Computed values

Task: estimate the r²SCAN result for gold replacing gallium in delafossite AgGaO₂ [No. 166] (1 out of 7).
Answer: ΔE_sub 6.38 eV

Q: What does GGA-PBEsol give for Ti₆CON [No. 102]?
A: The formation energy per atom is -1.40 eV atom⁻¹.

Q: What does r2SCAN+SOC give for LaPb(001) surface [No. 141] (film thickness 11.0 Å)?
A: The theoretical band gap is 0.00 eV.

Task: estimate the r²SCAN result for potassium replacing lanthanum (3-fold site) in La₇Pt₂Te₂ [No. 44] (1 out of 21).
Answer: lattice parameter a 4.163 angstrom, b-axis lattice constant 16.75 angstrom, unit-cell edge length c 10.22 angstrom, ⟨dNN⟩ (dopant site, 3-fold coordination) 3.444 angstrom and change in average atomic volume 0.830 %

Q: What does HSE give for palladium replacing molybdenum in MoP₂ [No. 36] (1 out of 12)?
A: The ΔE_sub is 2.41 eV.

Q: What does HSE give for lead replacing bismuth in PdSn₆Bi₂ [No. 157] (1 out of 6) (remark: doubtful: it includes the strain energy of another functional's geometry)?
A: The ΔE_sub is -0.10 eV.

Q: What does HSE give for yttrium replacing bismuth (6-fold site) in pilsenite (Bi₄Te₃) [No. 166] (1 out of 16)?
A: The theoretical energy of the lowest unoccupied state relative to the highest occupied state is 0.117 eV.

Q: What does HSE give for Ca₂MoO₅(100) surface [No. 5] (film thickness 8.6 Å)?
A: The theoretical band gap is 4.30 eV.

Task: estimate the HSE result for the (110) surface of TaCo8 [I4/mmm] (10.6 Å film).
Answer: net magnetization 1.45 μB/atom

Q: What does r2SCAN+SOC give for Zr₃RhN(110) surface [No. 63] (film thickness 12.5 Å)?
A: The DOS near EF (about ±0.2 eV) is 0.679 states/eV per atom.

Task: estimate the OFR2 result for SnPtTe₄ [No. 2].
Answer: reflectivity at 589 nm 56.73 %, real part of the complex refractive index at 589 nm 3.661, k at 589 nm 3.481, real part of the complex refractive index at 193 nm 1.161 and k at 193 nm 1.842

Task: estimate the r²SCAN result for Ti₄Ru(101̄0) surface [No. 166] (film thickness 8.9 Å).
Answer: mean nearest-neighbor separation 2.541 angstrom, geometric slab thickness excluding atomic radii 7.983 angstrom and smallest interatomic separation 2.329 angstrom